Crystal & Symmetry & Theory & Volume [Å³ per atom] \\
\hline
SrLaGa$_{4}$ intermetallic & P6/mmm, no. 191 & DFT-r2SCAN & 25 \\
europium palladium silicide EuPd$_{2}$Si$_{2}$ & I4/mmm, no. 139 & DFT-r2SCAN & 18 \\